Calculated properties

edgarbaileyite (Hg6Si2O7)
functional: r²SCAN
net magnetic moment: 0.00 μB per atom

calcium metatantalate (space group P-31m)
functional: r2SCAN+rVV10
bulk modulus: 120 GPa

Os1 Pt2 Sc8 (space group C2/m)
functional: r²SCAN
density: 6.92 g/cm³
energy above competing phases: -5 meV/atom
cohesive energy: 5.39 eV/atom
states at Fermi level: 1.10 per eV per atom

Ga16 Ni7 Ti6 (100) (space group Fm-3m), no spin
functional: r²SCAN
work function: 4.47 eV

Ge3 Hf5 (space group I4/mcm)
functional: r²SCAN
mean energy of a set of vacancies: 1.68 eV

Cl5 N3 S4 Se1 (space group P21/c)
functional: HSE06
theoretical least direct gap: 3.24 eV
theoretical band gap with spin-orbit coupling: 3.19 eV

H2 Y3 (space group P63/mmc)
functional: r2SCAN+rVV10
elongation of the equilibrium shape: 1.07
flatness of the equilibrium shape: 1
mean surface energy of the equilibrium shape: 1.23 J/m²
formation energy of a 5 nm particle: -0.276 eV per atom
sphericity of the equilibrium shape: 0.94

Ba1 Ga2 Sb2 (space group Pnma), Fe interstitial defect
functional: r2SCAN+rVV10, against HSE06's band edges
defect's donor level, below the conduction-band bottom: 0.06 eV
defect's deepest level, from the nearer band edge: 0.06 eV

Cu1 O16 Zr7 (space group P1)
functional: r²SCAN
shear modulus: 88 GPa
Young's modulus: 225 GPa

B3 Ru2 (space group P63/mmc)
functional: LDA
net magnetic moment: 0.00 μB per atom

Ge1 Pd1 Sb1 (100) (space group P21/c)
functional: r²SCAN
remark: on (100), S next to Sb, H to Ge and Pd
energy of H2S's fragments side by side in r2SCAN: -0.38 eV

Al8 N3 Zr12 (space group R32)
functional: r²SCAN
remark: the magnetic order is undecided
net magnetic moment: 0.07 μB per atom